Cd2SnO4 [Pbca] was studied in HSE06, where its calculated bandgap equals 2.01 eV.
Within HSE06, Ca$_2$NdN$_2$Cl [P-3m1] (remark: 4f levels left out) is found to have a calculated bandgap of 2.14 eV.
Within r²SCAN+rVV10, Rb$_2$CdBr$_2$F$_2$ [I4/mmm] is found to have a self-trapped hole (STH) binding energy of 0.54 eV and a depth of the hole polaron level of 1.44 eV.
Sc$_2$AlN$_3$ [C2/m] was studied in r2SCAN, where its theoretical density equals 3.88 g cm⁻³, its formation energy with respect to competing phases equals 205 meV atom⁻¹ and its cohesive energy equals 6.13 eV atom⁻¹.
Within r2SCAN, Cs$_8$Co$_3$FeW$_3$ReN$_{14}$ [P1] is found to have a net spin moment of 0.00 μB per atom.
K$_2$W$_2$O$_7$ [P2$_1$/c] was studied in DD-r²SCANH with spin-orbit coupling, where its calculated bandgap equals 4.91 eV.
Within r2SCAN, the (20-21) surface of MgPtSi [P-62m] is found to have a specific surface energy of 1.11 J/m2.
Within r²SCAN+rVV10, NaCa$_3$MgOs$_2$Si$_2$ [P4/nmm] is found to have a surface energy weighted by Wulff facet area fractions of 0.57 J/m2, a percentage of total facet area from the dominant form in the equilibrium morphology of 67 %, a flatness of the equilibrium crystal shape of 4.02 and an elongation of the equilibrium crystal habit of 1.
Within r²SCAN+rVV10, Cs7Zn12InSe16 [Cm] is found to have a formation energy per atom of -1.04 eV atom⁻¹.
The (10-11) surface of TiW4C5 [P63/mmc] was studied in r2SCAN, where its specific surface energy equals 3.69 J/m2.
The (001) surface of LaBiO2Se [I41/amd] was studied in r2SCAN, where its specific surface energy equals 0.67 J/m2.
Within r²SCAN+rVV10, against HSE06's band edges, H at an interstitial site (H$_{\mathrm{i}}$) in ordered Ga$_{0.875}$Al$_{0.125}$Sb [F-43m] is found to have a min(E$_T$ − E$_V$, E$_C$ − E$_T$) for the deepest defect level of 0.32 eV, a donor ionization energy ΔE$_D$ from the conduction band edge of 0.61 eV, an acceptor level above the VBM of 0.32 eV and a ΔE$_{form}$(H_i, q = +1) at the VBM of 1.70 eV.
PrClF$_2$ [P-3m1] was studied in HSE06 (remark: 4f levels left out), where its calculated bandgap equals 7.07 eV.
The (021) surface of FeCoSi2 [P21] was studied in r2SCAN, where its specific surface energy equals 2.19 J/m2.
Within HSE06, Ca$_{26}$RuC$_{27}$Se$_9$ [P3m1] is found to have a calculated bandgap of 1.81 eV.
Within r2SCAN, I7 In2 K2 Rb1 Tl2 [I4/mmm] is found to have a cell volume per atom of 44.6 A^3/atom.
Within r²SCAN+rVV10, CsScTe$_4$(110) surface [P4/nbm] is found to have a specific surface energy of 0.37 J/m2.
Within r²SCAN+rVV10, Hg2Cd3TeS4 [I-4m2] is found to have a theoretical density of 6.13 g cm⁻³, a formation energy with respect to competing phases of 31 meV atom⁻¹ and a cohesive energy of 2.55 eV atom⁻¹.
Within r2SCAN, PbLa$_6$O$_4$(PO$_4$)$_4$ [P-1] is found to have a theoretical density of 5.66 g cm⁻³, a formation energy with respect to competing phases of 28 meV atom⁻¹ and a cohesive energy of 6.33 eV atom⁻¹.
YAgThTe$_4$ [P31m] was studied in r²SCAN+D4, where its formation energy per atom equals -1.19 eV atom⁻¹.
K$_{16}$Hg$_5$Te$_8$(001) surface [P4/mmm] was studied in r2SCAN (remark: may be polar), where its specific surface energy equals 0.74 J/m2.
Within the study of adsorption in the RPA (on RPBE's orbitals and r²SCAN+rVV10's structures), CdZn$_2$Te$_3$(010) surface [Cc] (sites: 1) is found to have a CO adsorption energy (RPA) of -0.11 eV.
Within r2SCAN, BeSiN2 [Pna21] is found to have a theoretical density of 3.19 g cm⁻³, a formation energy with respect to competing phases of 26 meV atom⁻¹ and a cohesive energy of 5.88 eV atom⁻¹. In experiments on BeSiN2 (wurtzite, P63mc), the density is 3.24 g/cm³ (X-ray density).
Mn8Co6Si4Bi5 [Cmmm] was studied in r2SCAN, where its formation energy per atom equals -0.01 eV atom⁻¹.